Simulation summary

Within r2SCAN, BeGeO₃ (P6₃cm) is found to have a ΔH_f of -2.16 eV/atom. Within r2SCAN, Mg6Cu7 (R-3m) is found to have a ΔH_f of -0.10 eV/atom. Within r2SCAN, MoAlGe (Fdd2) is found to have a ΔH_f of -0.26 eV/atom. YSb3Te6 (P21/m) was studied in r²SCAN+rVV10, where its ΔH_f equals -0.48 eV/atom.